Calculated properties

r2SCAN gives a Ga-for-Si substitution (Ga(Si)) in rhombohedral TaSiC2 (R3m) (1 in 16) a near-Fermi-level density of states (DOS, window half-width ≈ 0.4 eV) of 0.313 states/eV per atom.
LAK gives a C-for-N substitution (C(N)) (next to 4 Hf and 2 Ti) in tetragonal VTi2Hf2N5 (I4mm) (20% C) a near-Fermi-level density of states (DOS, window half-width ≈ 0.4 eV) of 0.482 states/eV per atom.
PBEsol gives Gd substituting for Y in C14 YOs2 (P63/mmc) (1 in 12) a near-Fermi-level density of states (DOS, window half-width ≈ 0.4 eV) of 0.934 states/eV per atom, a spin polarization near the Fermi level of 0.02 %, a total magnetization of the cell of 6.848 μ_B and a largest local magnetic moment (spin contribution) of 6.785 μ_B.
PBEsol gives orthorhombic Al4NAs2Sb (Pmm2) a near-Fermi-level density of states (DOS, window half-width ≈ 0.4 eV) of 0.091 states/eV per atom.
PBE predicts that a Te-for-P substitution (Te(P)) in hexagonal tantalum monophosphide (TaP) (P-6m2) (under -1.2% of biaxial strain in the (0001) plane, 12.5% Te) has a near-Fermi-level density of states (DOS, window half-width ≈ 0.4 eV) of 0.225 states/eV per atom.
PBE gives Ru substituting for Fe in SrFe4Sb12 (Im-3) (25% Ru) (remark: doubtful) a near-Fermi-level density of states (DOS, window half-width ≈ 0.4 eV) of 0.503 states/eV per atom and a spin polarization near the Fermi level of -60.57 %.
PW91 predicts that orthorhombic MoW3Ge2Si6 (Imm2) has a near-Fermi-level density of states (DOS, window half-width ≈ 0.4 eV) of 0.168 states/eV per atom.
LDA predicts that a neutral Fe vacancy (next to 8 Fe) in Fe3Si (Fm-3m) (32-atom cell) has a near-Fermi-level density of states (DOS, window half-width ≈ 0.4 eV) of 1.079 states/eV per atom, a spin polarization near the Fermi level of 20.68 % and a largest local magnetic moment (spin contribution) of 2.343 μ_B.